Calculated properties

compound  symmetry  system  method  d_min(H-N) [Å]  H offset from the nearest ideal N position [Å]
Ta4N5  I4/m  point defect H(i), lowest-energy site, H coordinated by 1 N  DFT-r2SCAN  1.03  1.26